Simulation summary

r²SCAN+rVV10 gives La₃IrS₂ (space group I4/mmm, No. 139) a DOS(E_F) (with SOC) of 0.58 per eV per atom and a spin-orbit-corrected cohesive energy E_coh of 6.08 eV/atom.

DFT-r2SCAN gives TaPt₉Sn₂ (space group P4/mmm, No. 123) an enthalpy of formation of -0.51 eV/atom.

DFT-r2SCAN gives Y3WB7 (space group Cmcm) a free-carrier plasma energy without interband screening of 1.63 eV, a smallest principal Drude plasma energy ħω_p of 1.45 eV, a position of the lowest plasmon resonance of 18.88 eV, a solar absorptance at zero transmittance of 54 %, a daylight transmittance of a 10 nm film of 31 % and a spectral width of the indefinite-permittivity range of 0.00 eV.

DFT-r2SCAN gives TiPd6Al (space group P4/mmm) (remark: metallic, and in good metals electrons carry most of the heat) a Pugh's ratio B/G of 2.59, a longitudinal wave velocity of 5.32 km/s, a transverse wave speed c_T of 2.69 km/s, a Debye-averaged speed of sound of 3.01 km/s, a Debye temperature θ_D of 367 K and a κ_ph,min of 0.99 W/m·K.

DFT-HSE06 predicts that Hf₂ZrNi₄Sb₄ (space group I4̄2m, No. 121) has a calculated bandgap energy of 0.86 eV.

DFT-r2SCAN predicts that Au₄Sn₂BiSb (space group I4/mmm, No. 139) has a cell volume per atom of 23.7 Å³/atom.

DFT-r2SCAN predicts that Y₃ScGe₂C (space group Immm, No. 71) has a solar absorptance at zero transmittance of 55 %, a daylight transmittance of a 10 nm film of 27 %, a spectral width of the indefinite-permittivity range of 0.00 eV and a ⟨ε_2^inter⟩ (800–2500 nm) of 18.

DFT-r2SCAN predicts that La₆Pt₂Sn (space group Immm, No. 71) has an average QTAIM atomic volume of La of 29.3 Å3, an average QTAIM atomic volume of Pt of 31.3 Å3 and an average QTAIM atomic volume of Sn of 45.8 Å3.